First-principles data

InLiHf2 in P4/mmm
functional: r²SCAN
phonon contribution to the basal-plane electrical resistivity at 300 K: 31.97 μΩ·cm
phonon-limited electrical resistivity ρ_c at 300 K: 30.39 μΩ·cm
total EPC strength λ: 0.214
electronic mean free path ℓ at 300 K: 8.104 nm

GaAl2Sb3 in Immm
functional: DFT-LDA
electronic density of states near the Fermi level (within about 0.2 eV): 0.344 states/eV per atom

wurtzite InAs in P63mc, -0.8% uniaxial strain along [0001]
functional: rev-vdW-DF2
strain energy: 0.518 meV atom⁻¹
uniaxial stress (tension positive): -0.699 GPa

BiAgSr in P-6m2
functional: r²SCAN
calculated density: 7.188 g/cc
⟨d_NN⟩: 3.071 angstrom
a-axis length: 4.844 angstrom
lattice parameter c: 4.598 angstrom
Ag-site bond length averaged over the 3 nearest neighbours: 2.797 angstrom

Sr2AgBr5 in C2/c
functional: HSE
calculated band gap: 3.53 eV

AlGaTi2 in Fm-3m, on the lattice of Sc2GaAl
functional: HSE
magnetic moment: 0.48 μB/atom

CdAs2 in I4122
functional: GGA-PBEsol
average lattice thermal conductivity at 300 K: 3.023 W/mK
in-plane (⊥ c) lattice thermal conductivity at 300 K: 2.239 W/mK
c-axis phonon thermal conductivity κ_ph at T = 300 K: 4.591 W/mK
lattice thermal conductivity (κ_xx + κ_yy + κ_zz)/3 at 300 K with one isotope per element: 3.040 W/mK

AlIn3AsSb3 in Pmm2
functional: GGA-PBEsol
θ_D from elastic constants: 218.5 K

CdSiF6 in R-3
functional: HSE
calculated band gap: 7.46 eV

IrCsS2 in R-3m
functional: GGA-PBEsol
directionally averaged hole effective mass (harmonic mean): 0.717 mₑ
isotropic shear modulus μ (Hill approximation): 45.34 GPa
isotropic Young's modulus in the Voigt–Reuss–Hill (VRH) scheme: 113.9 GPa
elastic stiffness c11: 178.1 GPa
elastic stiffness c12: 51.19 GPa

MgNaRb2F6 in Fm-3m
functional: mBEEF
calculated band gap: 0.00 eV

Mg2Pb4S3Se3 in C2/m
functional: r²SCAN
frequency of the lowest Γ-point optical mode (negative values denote imaginary frequencies): -86.18 cm^-1

GaBNSb in P3m1, +3.6% biaxial strain in the (0001) plane, other dimensions held
functional: GGA-PBEsol
ab-plane ρ × λ: 30.68 10⁻¹⁶ Ω m²
strain energy: 31.20 meV atom⁻¹
half-trace of the in-plane stress tensor (compression negative): 8.440 GPa

MoLiRbO4 in I-4
functional: r²SCAN
volume per atom: 18.5 Å³/atom

CdTlAsCl6 in P312
functional: r²SCAN
calculated E_g^dir: 3.440 eV

Mn2B in I4/mcm, +2% biaxial strain in the (100) plane
functional: HSE
frequency of the lowest Γ-point optical mode (negative values denote imaginary frequencies): -139.8 cm^-1

Hf2Ti2CN3 in Pmmm, on the lattice of Hf2Zr2CN3
functional: DFT-LDA
electronic density of states near the Fermi level (within about 0.2 eV): 0.386 states/eV per atom

BaCO3 in R3m, -0.5% biaxial strain in the (0001) plane
functional: HSE
a-axis length: 5.309 angstrom
lattice parameter c: 9.365 angstrom
calculated density: 4.301 g/cc
⟨d_NN⟩: 1.576 angstrom
minimum first-shell distance around Ba: 2.732 angstrom
maximum first-shell bond length around barium: 2.864 angstrom
experiment: unstrained BaCO3 (Pnma): density = 4.3 g/cm³ (synthetic)

Ni2LuSi2 in I4/mmm, +2% uniaxial strain along [100]
functional: HSE03+SOC
electronic density of states near the Fermi level (within about 0.2 eV): 0.419 states/eV per atom
strain energy: 3.217 meV atom⁻¹
uniaxial stress (tension positive): 3.728 GPa

LaMn2Ga2 in I4/mmm
functional: GGA-PBEsol
remark: not the ground state
formation enthalpy: -0.19 eV atom⁻¹

LiRh2Si2 in P4/mbm
functional: r²SCAN
electronic mean free path ℓ at 300 K: 8.753 nm

CdCaK2Sb2 in P-4m2, -1.2% uniaxial strain along [100]
functional: GGA-PBEsol
strain energy: 0.655 meV atom⁻¹
uniaxial stress (tension positive): -0.522 GPa

Al2B3N5 in I-4m2, -1% biaxial strain in the (100) plane
functional: HSE
calculated band gap: 3.75 eV

Zn5S3Se2 in I-4m2
functional: GGA-PBEsol
remark: without LO-TO splitting
highest Γ-point phonon frequency: 321 cm^-1

CuFeN in P4/nmm
functional: TPSS
electronic density of states near the Fermi level (within about 0.2 eV): 0.874 states/eV per atom
spin polarisation of the electronic states near the Fermi level: -34.30 %
max. atomic spin moment m_s: 2.621 μ_B

CsSbSTe in R3m
functional: PBEsol0+SOC
volume per atom: 32.6 Å³/atom

In3Zr5 in Cmmm
functional: GGA-PBEsol
formation enthalpy: -0.30 eV atom⁻¹

Nb2TaMoC2 in P3m1
functional: HSE
remark: doubtful: it includes the strain energy of another functional's geometry
formation enthalpy: -0.57 eV atom⁻¹

SnBe2SiAs4 in I-4, -0.8% biaxial strain in the (110) plane
functional: PET-OMat-S (machine-learned potential)
volume per atom: 20.8 Å³/atom

CuW7 in C2/m
functional: HSE
electronic density of states near the Fermi level (within about 0.2 eV): 0.332 states/eV per atom

ScAg2Ge in P4/mmm
functional: HSE
elastic stiffness c33: 95.91 GPa
elastic stiffness c44: 31.41 GPa
ν_H: 0.333
polycrystalline longitudinal sound velocity: 4.139 km s⁻¹
isotropic aggregate V_S: 2.071 km s⁻¹
θ_D from elastic constants: 261.3 K

Zn2Ti3Ge in P4/mmm
functional: PET-OMat-S (machine-learned potential)
isotropic shear modulus μ (Hill approximation): 41.19 GPa
isotropic Young's modulus in the Voigt–Reuss–Hill (VRH) scheme: 109.6 GPa
elastic stiffness c11: 154.8 GPa
elastic stiffness c12: 74.95 GPa
elastic stiffness c13: 88.07 GPa
elastic stiffness c33: 155.9 GPa